Simulation summary

formula, system, theory, remark, result
Al(100) + 9.4 O/nm² (adsorbed on the bare surface), 1.27 nm² cell, r²SCAN+rVV10, "a rebuilt layer, which a real surface needn't reach; this method missed its lab check on level shifts", "surface work function 3.82 eV; modification-induced work function change, ΔΦ -0.60 eV"
acac adlayer on Al/Co-terminated CoAl(110), "1.6 nm² cell, acac: acetylacetonate", rev-vdW-DF2, at best metastable in rev-vdW-DF2, "surface work function at 2.5 adsorbates/nm² 3.51 eV; mean net charge per adsorbate from Bader analysis, coverage 2.5 per nm² -1.85 e"